Simulation summary

| compound | system | theory | remark | result |
|---|---|---|---|---|
| dimerized Si(100) (2×1) fully covered by OH/H pairs, one per dimer, with the OH groups in line along one side of the row | F atom (in a molecule with no bond to the surface; bonded to C; one of 3 alike) of intact adsorbed CF3COOH, surface coverage 0.85 nm⁻² | r2SCAN ΔSCF on r2SCAN+rVV10 geometries | not checked against measurements; the surface is metastable, as it has a lower form; at best metastable, as a reacted form is lower | core-level F 1s binding-energy shift (relative to F bonded to C in gaseous CF3COOH) -1.43 eV; initial-state part of the F 1s shift (relative to F bonded to C in gaseous CF3COOH) -0.25 eV; final-state (screening) part of the F 1s shift (relative to F bonded to C in gaseous CF3COOH) -1.18 eV |
| p(2×2)-O/Ir(111) (0.25 ML, fcc hollow) | F atom (bonded to Ti; one of 2 alike) of intact adsorbed TiF4, surface coverage 0.98 nm⁻² | RPBE ΔSCF on r2SCAN+rVV10 geometries | not checked against measurements; partly dissociated, with a bond stretched by over 18%; a bond of the surface opens | core-level F 1s binding-energy shift (relative to F bonded to Ti in gaseous TiF4, after adding the adsorbate-free surface's work function) -4.08 eV |
| hydroxylated monoclinic HfO2(-111), with 2.3 terminal OH and 2.3 bridging OH per nm² | F atom (in F3S; bonded to S; F-S 1.59 Å; one of 2 alike) of reacted SF4 (split into F3S (on O) and F (on Hf)), coverage 0.76 per nm² | r2SCAN ΔSCF on r2SCAN+rVV10 geometries | not checked against measurements; other products may be lower | core-level F 1s binding-energy shift (relative to F bonded to S in gaseous SF4, a mean over 4 such atoms) -1.54 eV; initial-state part of the F 1s shift (relative to F bonded to S in gaseous SF4, a mean over 4 such atoms) 0.07 eV; final-state (screening) part of the F 1s shift (relative to F bonded to S in gaseous SF4, a mean over 4 such atoms) -1.61 eV |
| pristine hexagonal La2O3(0001) | F atom (bonded to 3 La of the surface) of reacted F2 (split into 2 × F (on La)), surface coverage 0.83 nm⁻² | r2SCAN ΔSCF on r2SCAN+rVV10 geometries | not checked against measurements; other products may be lower; a little less sure, as it converged slowly | core-level F 1s binding-energy shift (relative to F bonded to F in gaseous F2) -8.63 eV; final-state (screening) part of the F 1s shift (relative to F bonded to F in gaseous F2) -3.09 eV |